DFT results

SrTiO3 (perovskite, 8 f.u.) with Er-for-Ti substitution (×2) and O vacancy (×1), most favorable arrangement found, cell and ions relaxed, space group P1, referred to pseudo-cubic axes a ≤ b ≤ c / r2SCAN+rVV10 (remark: this method missed its lab check; the cell is polar, so this may be a frozen ferroelectric's response; omits the quantum motion that keeps real SrTiO3 non-polar) / ω_soft (E ∥ a) 158 cm-1 / soft-mode frequency ωs in the b direction 217 cm-1 / frequency of the c-polarised soft phonon 171 cm-1 / soft-mode share of the a-axis lattice permittivity 0.11 / proportion of the ionic dielectric response along b arising from the soft phonon 0.17 / fraction of the c-axis ionic permittivity due to the soft mode 0.15
reactant complex of the gas-phase ligand exchange Rh(acac)(cod) + Al(CH3)2Cl → Rh(cod)Cl + Al(acac)(CH3)2, singlet; acac: acetylacetonate, cod: 1,5-cyclooctadiene / PBE0-D3(BJ)//ωB97X-D3(BJ) (remark: not checked against measurements) / enthalpy relative to the separated reactants at 298 K -91.0 kJ/mol